{"compound": "solid Os2(C5H4Me)2(CO)4", "system": "molecular crystal, sp. gr. P21/c, Z(primitive) = 2, assumed isotypic with the Ru analogue", "method": "rev-vdW-DF2", "remark": "this method missed its lab check on differences between like compounds; melting and decomposition are ignored; this method overstates metal-organics' vapor pressures, on average over tenfold; this functional's sublimation energies depend on the pseudopotentials", "log10 of the vapor pressure in Pa at 25 °C": -7.6, "log10 of the vapor pressure in Pa at 175 °C": 0.5, "log10 of the vapor pressure in Pa at 225 °C": 2.1, "log10 of the vapor pressure in Pa at 275 °C": 3.4, "equilibrium sublimation temperature at p = 1 Torr [K]": 499}
{"compound": "Ti2AlN", "space_group": "P63/mmc", "system": "Pt_i migration", "method": "RPBE on r²SCAN geometries", "remark": "not checked against measurements", "in-plane migration barrier, (001) plane [eV]": 0.28, "formation energy of the highest transition state for Pt migration, referenced to bulk Pt [eV]": 0.50}
{"compound": "(11-20) face of alpha-AlF3", "system": "ligand transfer F* + SiHCl(CH3)2 → Cl* + SiHF(CH3)2, which hands Cl to a top Al atom (originally bonded to 5 F), periodic surface cell, 1.39 nm² in area", "method": "transition-state theory on ωB97M-V//r²SCAN+rVV10", "remark": "r2SCAN+rVV10 missed its lab check on barriers; a lower path may exist; the products lie above the transition state", "lg(r/s⁻¹) per free surface site at 150 °C, starting from the gas at a pressure of 1 Torr": 2.3, "lg(r/s⁻¹) per free surface site at 250 °C, starting from the gas at a pressure of 1 Torr": 1.9, "lg(r/s⁻¹) per free surface site at 350 °C, starting from the gas at a pressure of 1 Torr": 1.6, "lg(k/s⁻¹) at 150 °C, reactant already adsorbed": 3.7, "lg(k/s⁻¹) at 250 °C, reactant already adsorbed": 5.4, "lg(k/s⁻¹) at 350 °C, reactant already adsorbed": 6.5}
{"compound": "zincblende BN", "system": "vacancy-mediated Ti diffusion on the B sublattice, path: the lowest for long-range travel, charge -2", "method": "r²SCAN", "remark": "not checked against measurements", "lowest principal value of the migration dipole tensor, P_saddle − ⟨P_ground⟩ with the ground state averaged over its orientations (positive when it dilates the lattice) [eV]": -18.7, "ΔP_2 (ΔP_1 ≤ ΔP_2 ≤ ΔP_3), principal values of the saddle-point elastic dipole minus the orientation-averaged ground-state dipole, positive = expansive [eV]": 3.6, "maximum eigenvalue of the elastic dipole difference P_saddle − ⟨P_gs⟩, with ⟨ ⟩ the average over orientations (positive = expansive) [eV]": 22.9}
{"compound": "amorphous SiO2 of ordinary density, built by bond switching", "system": "one HF molecule, at one cell's lowest site, centred 2.7 Å from the nearest atom of the undisturbed glass, closest contact H to O 1.76 Å, at rest", "method": "r²SCAN+rVV10", "remark": "the glass is a bond-switching model", "maximum guest harmonic frequency in the frozen-host approximation [cm⁻¹]": 3640, "2nd highest harmonic frequency of the guest (host atoms fixed) [cm⁻¹]": 700, "ω_harm of the guest (3rd highest mode, fixed host) [cm⁻¹]": 540, "rigid-host harmonic frequency ω of guest mode 4 (in descending order of frequency) [cm⁻¹]": 180, "rigid-host harmonic frequency ω of guest mode 5 (in descending order of frequency) [cm⁻¹]": 130, "rigid-host harmonic frequency ω of guest mode 6 (in descending order of frequency) [cm⁻¹]": 60}
{"compound": "non-crystalline Ga-Zn oxide of metal composition Ga:Zn = 1:5", "system": "O atom (neighbours Ga at 1.81 Å (which has 4 O), Zn at 1.95 Å (4 O), Zn at 1.95 Å (4 O); 3.22 Å from the defect) at an O vacancy (charge 0; the missing O was bonded to 1 Ga and 3 Zn; nearest metals Zn at 1.4 Å, Zn at 1.8 Å, Zn at 1.9 Å, Ga at 3.0 Å and Zn at 3.4 Å)", "method": "r²SCAN", "remark": "not checked against measurements; a learned potential made the glass; includes a lasting rearrangement of the glass; with the core hole its sign may differ", "initial-state ΔBE(O 1s) vs. the O mean in the defect-free film [eV]": -0.48, "initial-state O 1s core-level binding energy shift relative to the same atom in the defect-free structure [eV]": -0.82}
{"compound": "amorphous InGaZnO4 of low density (5.53 g/cm³)", "system": "H atom (neighbours Zn at 1.64 Å (which has 2 O), In at 2.01 Å (4 O); nearest O at 2.74 and 2.80 Å) at an O vacancy holding one H (charge 0; as H on metal; the missing O was bonded to 1 In and 2 Zn; nearest metals Zn at 1.5 Å, Zn at 2.2 Å, In at 2.3 Å, Ga at 3.0 Å and Zn at 3.4 Å)", "method": "LAK on r²SCAN geometries", "remark": "a learned potential made the glass; it may ionize in a larger cell; this form is never the stable one in HSE06", "s-projected atomic spin population (PAW sphere) [electrons]": 0.032}
{"compound": "the reaction CH3CH(CH3)OH* → CH3CH(CH3)O* + H* on Ru(0001) precovered with 0.6 cymene per nm²", "system": "1.59 nm² cell, cymene: p-cymene", "method": "RPBE//rev-vdW-DF2", "remark": "the clean surface's cell may differ in width", "transition-state energy relative to that on the clean surface, both referenced to the gas phase [eV]": 0.06}